Simulation summary

orthorhombic Ga3BP3Sb in Pmm2, phosphorus-site nitrogen (NP) (site 3 of 3), 1 of 12 replaced
functional: PET-OMat-S (machine-learned potential)
substitution energy: 0.6 eV

tetragonal tantalum silicide (TaSi2) in I4/mmm, (0 0 1)-oriented surface, 4.1 Å thick film
functional: CHGNet 0.3.0 (machine-learned potential)
surface energy γ: 0.8 J m-2

zinc-blende GaAs, (1 1 0)-oriented surface, 14.2 Å thick film
functional: MACE-MPA-0 (machine-learned potential)
surface energy γ: 0.6 J m-2
experiment: surface energy 0.87 J/m² ((110) face, fracture energy, fracture experiments)

trigonal MnCo2 intermetallic in P-3m1, (0001)-oriented surface, 11.8 Å thick film
functional: r2SCAN
remark: doubtful
work function: 4.8 eV

scheelite-type YAsO4 in I4_1/a, (0 0 1)-oriented surface, 5.6 Å thick film
functional: r2SCAN
calculated minimum direct band gap: 4.593 eV

monoclinic tantalum zirconium platinum selenide (Ta2ZrPtSe8) in C2
functional: SevenNet-0 (machine-learned potential)
remark: doubtful: it includes the strain energy of another functional's geometry
ΔE_f: -0.8 eV per atom

alumotantite (AlTaO4), neutral tantalum antisite on the aluminum site (TaAl), 48-atom supercell, referenced to the pure elements
functional: MACE-MPA-0+D3(BJ) (machine-learned potential)
E_f: 0.5 eV

rhombohedral ordered InP0.6Sb0.4 in R3m
functional: PBE
remark: doubtful: it includes the strain energy of another functional's geometry
ΔE_f: -0.1 eV per atom

CsCl-type YRh, (1 1 0)-oriented surface, 14.4 Å thick film
functional: PBEsol
surface energy γ: 1.4 J m-2

trigonal vanadium sulfide (VS2) in P-3m1
functional: PBE+D3(BJ)
volume: 16 Å³ per atom

Ga4Al3InN8 in R-3m
functional: PBE
electron effective mass: 0.30 m_0

chalcopyrite MgSiAs2 in I-42d, (1 1 0)-oriented surface, 6.3 Å thick film
functional: PBEsol
surface energy γ: 0.7 J m-2

trigonal SnGe4C in P3m1, tin-site gallium (GaSn), 1 of 4 replaced
functional: PBEsol
substitution energy: -0.6 eV

Ti5MoIr6 in Pm, neutral Ir vacancy (site 4 of 6), 24-atom cell
functional: PBEsol
avg. 1NN radial relaxation around the defect (+ outward, − inward): -0.041 Å
greatest distance moved by any host atom: 0.230 Å

rhombohedral lead tin telluride (PbSnTe3) in R3m, (11-20)-oriented surface, 6.5 Å thick film
functional: optB88-vdW
ionization energy: 5.0 eV

orthorhombic BaI2 in Pnma
functional: r2SCAN
calculated E_g: 3.7 eV

trigonal ordered In0.5Ga0.5S0.5Te0.25Se0.25 in P31m
functional: r2SCAN
remark: doubtful: it includes the strain energy of another functional's geometry
mixing enthalpy with respect to P-6m2 InGaSSe and P-6m2 InGaSTe: -1.150 meV atom⁻¹

CoCu in P4/mmm
functional: revTPSS
remark: doubtful: it includes the strain energy of another functional's geometry
enthalpy of mixing ΔH_mix with respect to pure Fm-3m cobalt and Fm-3m copper: 152.4 meV atom⁻¹

monoclinic cobalt nickel silicide (CoNi3Si4) in Pm, cobalt-site aluminum (AlCo), +2% biaxial strain in the (100) plane (indexed on the ordered cell), 1 in 4
functional: PBEsol
lattice parameter a: 5.108 Å
b: 3.304 Å
unit-cell parameter c: 5.738 Å
average of the 10 shortest interatomic distances from the doping site: 2.551 Å
volumetric strain based on volume per atom: 1.217 %

LiB4Ge in Pmmm
functional: LDA
mean density of states in a window of roughly ±0.4 eV centred on E_F: 0.265 states/eV per atom

tetragonal ordered Sn0.5Si0.5O2 in P-42_1m, neutral silicon vacancy (VSi), 24-atom supercell, referenced to the pure elements
functional: r2SCAN
E_f: 14.5 eV

monoclinic Ge2Sb2Te5 in Cm, (0 1 0)-oriented surface, 6.0 Å thick film
functional: revPBE
E_vac − E_CBM: 3.6 eV

monoclinic ordered Ga0.6Al0.4Sb in Cm, aluminum-site zinc (ZnAl) (site 2 of 2), 1 of 6 replaced
functional: PBE
remark: doubtful
substitution energy: 0.4 eV

trigonal ordered MoS0.25Se1.75 in P3m1, neutral interstitial molybdenum (Mo_i), 36-atom supercell, referenced to the pure elements
functional: r2SCAN+rVV10
E_f: 4.2 eV

hexagonal MoAl5 intermetallic in P6_322
functional: rev-vdW-DF2
mean density of states in a window of roughly ±0.4 eV centred on E_F: 0.198 states/eV per atom

monoclinic ordered Si0.5Ge0.5 in C2/c, (0 0 1)-oriented surface, 11.1-Å-thick slab passivated with hydrogen
functional: LDA
remark: doubtful: it includes the strain energy of another functional's geometry
surface energy referenced to the bulk and molecular H2: 0.133 J m-2

tetragonal YOF in P4/nmm, (1 0 0)-oriented surface, 7.6 Å thick film
functional: PBEsol
surface energy γ: 1.0 J m-2

orthorhombic zinc cadmium oxide (Zn2CdO3) in Cmc2_1, (1 0 0)-oriented surface, 5.1 Å thick film
functional: r2SCAN+D4
E_vac − E_CBM: 4.8 eV

orthorhombic tridymite (SiO2) in C222_1, (1 1 0)-oriented surface, 13.1 Å thick film
functional: PBEsol
E_vac − E_CBM: 4.9 eV
experiment: SiO2 (amorphous): electron affinity 0.9 eV (300 K, approximate)

Ge7C in P-43m, As substituting for C, 1 in 4
functional: BLYP
mean density of states in a window of roughly ±0.4 eV centred on E_F: 0.121 states/eV per atom

alpha-Ga2O3
functional: RPBE+D3
calculated E_g: 2.7 eV
experiment: band gap 5.1 eV (α, corundum)

monoclinic niobium tungsten sulfide (NbW3S8) in Pm
functional: r2SCAN+D3(BJ)
ΔE_f: -0.9 eV per atom